Simulation summary

freestanding (111)-oriented HfO2 thin film 4 cation layers thick, cut from the ferroelectric orthorhombic Pca2_1 phase, polarization along c, 1 F⁻ adsorbed on the positive surface and 1 O replaced by F on the negative surface per 45 Å² cell
functional: HSE06 on r2SCAN+rVV10 geometries
remark: not checked against measurements; the k-mesh can miss a band edge
IP of the P+ surface: 8.36 eV
IP (P⁻ surface): 7.70 eV
depth of the conduction band minimum below the vacuum level of the positive polar face: 2.56 eV
depth of the conduction band minimum below the vacuum level of the negative polar face: 1.89 eV
calculated bandgap (counting any surface states): 5.80 eV

dissociative (e,2e) ionization of gas-phase Zn(SH) to SH⁺ and neutral Zn
functional: B2GP-PLYP-D3(BJ)//ωB97X-D3(BJ)
remark: not checked against measurements
thermodynamic threshold (T = 0 K): 11.49 eV

gas-phase dissociation TiEtCl3⁺ → TiEtCl2 + Cl⁺
functional: ωB97M-V//ωB97X-D3(BJ)
remark: not checked against measurements
reaction energy for dissociation at 0 K: 7.74 eV

the gas-phase dissociation C2F4 → C2F3 + F, parent molecule: tetrafluoroethylene
functional: CCSD(T)//ωB97X-D3(BJ)
remark: not checked against measurements
bond dissociation energy at 0 K: 5.41 eV

single Sb atom on Se-deficient freestanding monolayer GaSe, one Se atom removed from the top surface
functional: HSE06+rVV10 on r2SCAN+rVV10 geometries
remark: the same calculation in r2SCAN+rVV10 missed its lab check; may not be converged
binding strength at the deepest site, measured from the isolated atom (positive if bound): 3.55 eV
energy at the penetration transition state, referenced to the free atom: 0.38 eV
ΔE_min (ref. adatom on pristine sheet): -3.30 eV
ETS for penetration vs. adatom on the pristine sheet: 0.63 eV

the reaction AlCpI2* → AlI2* + (Cp)* on Al/Co-terminated CoAl(110)
functional: rev-vdW-DF2
remark: this method missed its lab check; the barrier may be far too high, as the path may not begin at the reactant's lowest pose; only an estimate, as no saddle converged
saddle-point energy with respect to the gaseous reactant: -3.46 eV

zinc-blende CdS [F-43m], Ta on Cd's site
functional: DD-RSH-CAM
ZPL of the conduction-band-to-defect transition (initial charge state +3): 1.35 eV
structural relaxation energy after a defect of charge +3 captures an electron: 0.41 eV
average phonon energy for electron capture in charge state +3: 37 meV
lower limit of the Huang-Rhys parameter for electron capture at q = +3: 11.1
configuration-coordinate crossing-point barrier for electron capture by the +3 charge state: 0.55 eV
vertical emission energy for radiative electron capture by the +3 state: 0.95 eV

Sn(NMe2)4 adsorbed on Si(100)-(2×1), with one OH and one H on each dimer, and every OH on the same side of the row, molecular adsorption, coverage 0.85 nm⁻²
functional: ωB97M-V//r2SCAN+rVV10
remark: not checked against measurements; at best metastable, as a reacted form is lower in r2SCAN+rVV10
electronic adsorption energy ΔE_ads, exothermic negative: -1.15 eV

gas-phase dissociative ionization e⁻ + Si(NHMe) → Si⁺ + NHMe + 2 e⁻
functional: PBE0-D3(BJ)//ωB97X-D3(BJ)
remark: not checked against measurements
thermodynamic threshold (T = 0 K): 12.30 eV

CoSi [P2_13], Ga substitutional on Co
functional: LAK + defect scattering theory
remark: not checked against measurements; only the initial slope, as a whole at.% may add far less; may not be converged with the cell's size
Δρ0/c in the dilute limit: 1990 μΩ cm per at.%

a-InGaZnO (In:Ga:Zn = 2:1:1), Ga atom (neighbours O at 1.83, 1.87 and 1.95 Å; H at 1.53 Å; nearest metal Zn at 2.78 Å; 1.53 Å from the defect) at an O vacancy holding one H (charge -1; as H on metal; the missing O was bonded to 1 Ga and 2 Zn; nearest metals Zn at 1.6 Å, Ga at 1.6 Å, Zn at 2.2 Å, Zn at 2.6 Å and In at 3.3 Å)
functional: LAK on r2SCAN geometries
remark: such values missed their lab check; a learned potential made the glass; the structure isn't a minimum in HSE06; it may ionize in a larger cell; metals trap two of the electrons, and in HSE06 such forms are almost never as stable as charge +1; the sign means little, as η is near 1
⁷¹Ga quadrupolar coupling constant C_Q: 27.9 MHz
EFG asymmetry parameter η: 0.97

the gas-phase dissociative ionization e⁻ + SnMe2(iPr) → SnMe(iPr) + CH3⁺ + 2 e⁻
functional: r2SCAN-D4//ωB97X-D3(BJ)
remark: not checked against measurements
thermodynamic threshold (T = 0 K): 11.83 eV

gas-phase reaction AuCl(CO) → AuCl + CO
functional: PBE0-D3(BJ)
Au-L bond length in the reactant (L = leaving ligand, bound through C): 1.876 Å
sum of Wiberg-Mayer bond orders to the leaving ligand: 0.82
relaxed force constant of the breaking bond: 342 N/m
total Bader charge of the departing ligand in the reactant complex: 0.05 e
vertical electronic dissociation energy (unrelaxed fragments): 234 kJ/mol

bond scission step Si(CH3)3(OC(CF3)(CHC(CF3)(O)))(ad) → Si(CH3)2(OC(CF3)(CHC(CF3)(O)))(ad) + CH3(ad) at the (111) face of Ir
functional: r2SCAN+rVV10//rev-vdW-DF2
remark: not checked against measurements
reaction energy at infinite separation of the adsorbed species: -0.86 eV

amorphous Al2O3 with 7.2 OH per nm², reaction C3H9Si* + H2O → C3H10OSi + H* at a full inhibitor layer of (dimethylamino)trimethylsilane (bound by SiMe3(NMe2) + H* → SiC3H9* + C2H7N; 2.7 per nm²), 1.11 nm² cell, gas at 10 Pa
functional: transition-state theory on HSE06-D3(BJ)//r2SCAN+rVV10
remark: r2SCAN+rVV10 missed its lab check on layers' densities and losses; a higher saddle may lie on the way; a lower path may exist; one patch of a glass that a learned potential made; the slab has a lower form; with estimated vibrations
log10 of net reaction events per site per second at 150 °C, disregarding competing reactions: -12.2
log10 of net reaction events per site per second at 250 °C, disregarding competing reactions: -9.8
log10 of net reaction events per site per second at 350 °C, disregarding competing reactions: -8.1
log10 of net reaction events per site per second at 450 °C, disregarding competing reactions: -6.9

gaseous SnMe3(OAc), name: (acetato)trimethyltin
functional: ωB97M-V without VV10//ωB97X-D3(BJ)
dipole moment: 1.47 D

gas-phase reaction Si(NiPr2)(OMe)3 → Si(OMe)3 + NiPr2
functional: a collision-limit estimate on ωB97M(2)//PBE0-D3(BJ)
remark: not checked against measurements
log10 of an upper bound on the high-pressure rate constant in s⁻¹ at 200 °C: -26.3
log10 of an upper bound on the high-pressure rate constant in s⁻¹ at 300 °C: -18.1
log10 of an upper bound on the high-pressure rate constant in s⁻¹ at 400 °C: -12.4

a-InGaZnO4 with OH coverage of 6.9 nm⁻², C atom (in a molecule with no bond to the surface; bonded to 2 H and 2 C; one of 2 alike) of intact adsorbed Ru(EtCp)2, θ = 0.86 nm⁻²
functional: r2SCAN+rVV10
remark: one small patch, and a learned potential made the glass; the surface is metastable, as it has a lower form
shortest C–H bond length: 1.09 Å
d_max(C–H): 1.10 Å
shortest C-C bond distance: 1.49 Å
maximum bond distance r_max(C–C): 1.53 Å
z coordinate relative to the highest non-hydrogen atom of the slab without adsorbate: 3.0 Å

neutral aqueous hydrolysis of Ge(SiH3)3–SiH3 (a cluster mimicking SiGe) at the Ge–Si bond, 3 additional explicit water molecules, pure water, direct pathway without an adduct
functional: r2SCAN-D4/SMD//B3LYP-D4
remark: this method missed its lab check; the change with temperature is unreliable; ωB97M-V's barriers for Ge and SiGe are far above those from measured etch rates
common logarithm of the transition-state theory (TST) rate per bond per second in pure water at 80 °C: -20.1
common logarithm of the transition-state theory (TST) rate per bond per second in pure water at 160 °C: -15.2

hydroxylated anatase-phase TiO2 (001), terminal OH site density 4.7 per nm², reaction O-H* + TiCl4 → O-TiCl3* + HCl (first ligand exchange), 1.28 nm² supercell
functional: transition-state theory on RPBE//r2SCAN+rVV10
remark: r2SCAN+rVV10 missed its lab check on barriers; other bonds change too; the products lie above the transition state
log rate (base 10, s⁻¹ per free site) with the gas at 1 Torr as the initial state, at 400 °C: -1.7

SiH* dissociation into H* and Si* on Br-covered Mo(110) (6.2 Br atoms nm⁻²), supercell area of 1.12 nm²
functional: RPBE//rev-vdW-DF2
intrinsic activation energy of the surface step, from the adsorbed reactant: 0.55 eV
activation barrier for the back reaction starting from separately adsorbed products: 0.56 eV
ETS(covered) − ETS(clean), both relative to the gas phase: 0.76 eV

BuOH adsorbed on bare Co(0001), molecular adsorption, coverage 1.19 nm⁻²
functional: vdW-DF2
min. d(O–Co), adsorbate O to surface Co: 2.27 Å

deposition of NiSi2(s) from Ni(CH2CHCH2)2(g) and 2 SiH3N(CH3)2(g), releasing 2 CH3NCH2(g), 3 C2H2(g) and 6 H2(g)
functional: ωB97M(2) with measured sublimation enthalpies and rev-vdW-DF2's formation energy of the solid
remark: the same calculation in ωB97M-V missed its lab check
enthalpy change of the reaction at 298 K: 7.85 eV

aqueous cleavage of the In-O bond of In(OH)2(H2O)-OSn(OH)3 (a cluster model of an oxide of In, Ga, Zn or Sn, such as IGZO or ITO) by HCl, extra explicit H2O: 3, etchant: 1 mol/L, preassociated, pathway: metal binds incoming ligand first
functional: ωB97M-V/C-PCM//B3LYP-D4
remark: this method missed its lab check; the metal has fewer neighbors than in many solids, so may react far more easily than its film; the metal may hold too few waters; ωB97M-V's barriers on metals are below measured ones; forms with a further bridge, which can be much lower, were left out
overall free-energy barrier ΔG‡ (25 °C, largest climb from the reactants or any earlier minimum): 62.7 kJ/mol
log10 of the reaction rate per bond in 1/s from the Eyring equation at 25 °C with the preassociated etchant complex at 1 M: 1.8

CaF2 [Fm-3m], interstitial B, in the growth that favours it most, with chemical potentials relative to the elements of 0 eV for B
functional: r2SCAN with HSE06 band edges
remark: a lower state may be missing; not checked against measurements
energy of formation for net charge +2 with the electron chemical potential at the VBM: -5.23 eV
energy of formation for net charge +1 with the electron chemical potential at the VBM: -0.01 eV
energy of formation for net charge 0 with the electron chemical potential at the VBM: 6.36 eV
energy of formation for net charge -1 with the electron chemical potential at the VBM: 13.37 eV
energy of formation for net charge -2 with the electron chemical potential at the VBM: 22.33 eV

polar Pca2₁ phase of ZrO2 with 6.25 cat.% Gd and compensating vacancies on 1.56% of O sites, (001) thin film, -1% epitaxial strain, one Zr30Gd2O63 SQS supercell, lowest unconstrained path found for ferroelectric switching of 32 f.u.
functional: DFT (PBEsol)
remark: not checked against measurements
activation barrier for ferroelectric switching: 18.7 meV per formula unit

gas-phase reaction Ge(dmp)2 → Ge(dmp) + dmp, dmp: 3-dimethylaminopropyl
functional: a collision-limit estimate on ωB97M-V//PBE0-D3(BJ)
remark: not checked against measurements
log10 of an upper bound on the high-pressure rate constant in s⁻¹ at 200 °C: -9.3
log10 of an upper bound on the high-pressure rate constant in s⁻¹ at 300 °C: -3.9
log10 of an upper bound on the high-pressure rate constant in s⁻¹ at 400 °C: -0.1

layered hexagonal (held flat) GaN with Zn on 25% of the cation sites and Nb on 12.5% of the cation sites, stress-free, one quasi-random Ga30Zn12Nb6N48 cell
functional: r2SCAN+rVV10
N effective coordination number: 3.7
mean bond length around N: 1.975 Å

N_O defect in a-In-Ga-Zn-O with a cation ratio of In:Ga:Zn = 10:1:1, O site, d(O–In) = 2.15, 2.15, 2.21, 2.21 Å in the pristine structure
functional: HSE06 (relaxed in HSE06)
remark: a learned potential made the glass; not checked against measurements, and a related check on crystals missed; one site in one model
effective two-electron correlation energy (U_eff): -0.11 eV

gaseous AlCl(NHtBu)⁺, rearranged, cation of: (tert-butylamido)chloroaluminium
functional: ωB97M-V//ωB97X-D3(BJ)
spin multiplicity of the ground state: 1

amorphous-phase AlOF, reaction AlBr2* + F* + SiBr4(g) → AlBr3* + SiFBr3(g) at a top Al atom (originally bonded to 4 F and 2 O), for a reconstructed variant of the surface, lateral cell area 1.39 nm²
functional: ωB97M-V//r2SCAN+rVV10
remark: not checked against measurements; a state may be metastable; one site of one small amorphous model
reaction energy ΔE for taking up the ligand: 0.38 eV

the reaction SiH3* → SiH2* + H* on Ru(0001)
functional: rev-vdW-DF2
remark: not checked against measurements
reaction energy at infinite separation of the adsorbed species: -0.15 eV